Task: estimate the r2SCAN on r2SCAN+rVV10 geometries result for an N atom (in a molecule with no bond to the surface; bonded to H, C and N) of intact adsorbed benzotriazole on Ru(0001) fully covered with fcc-site H (surface coverage 0.99 nm⁻²) (remark: a charge-transfer final state, so the main line may lie higher).
Answer: final-state partial charge on N from Bader analysis, including the charge of the core hole -0.99 e and adsorbate's uptake of Bader electrons in response to core ionisation (overstates the charge transfer) 0.49

Q: What does r2SCAN on r2SCAN+rVV10 geometries give for a surface N atom (bonded to H and Si, and to C of the adsorbate; level with the adsorbate-free surface's top heavy atom) beside reacted CF2 (turned into CHF2 (with H from the slab, on N)) on Si(100)-(2×1), with one NH2 and one H on each dimer, and every NH2 on the same side of the row (coverage 0.85 per nm²) (remark: other products may be lower)?
A: The N Bader charge (ground state) is -1.62 e and the final-state partial charge on N from Bader analysis, including the charge of the core hole is -1.39 e.

Q: What does r2SCAN on r2SCAN+rVV10 geometries give for an N atom (in a molecule with no bond to the surface; bonded to H and 2 C; accepting an H bond from O) of intact adsorbed HNEt2 on α-cristobalite SiO2(101) with 4.9 single silanols per nm² (coverage 0.61 per nm²) (remark: at best metastable, as a reacted form is lower)?
A: The N Bader charge (ground state) is -1.14 e, the final-state partial charge on N from Bader analysis, including the charge of the core hole is -1.17 e and the adsorbate's uptake of Bader electrons in response to core ionisation (overstates the charge transfer) is 0.11.

Task: estimate the r2SCAN on r2SCAN+rVV10 geometries result for an N atom (bonded to H and 2 C) of intact adsorbed imidazole on ZrO2(-111) (monoclinic, hydroxylated, bridging OH at 4.5 nm⁻²) (surface coverage 0.75 nm⁻²).
Answer: N Bader charge (ground state) -1.33 e, final-state partial charge on N from Bader analysis, including the charge of the core hole -1.25 e and adsorbate's uptake of Bader electrons in response to core ionisation (overstates the charge transfer) 0.12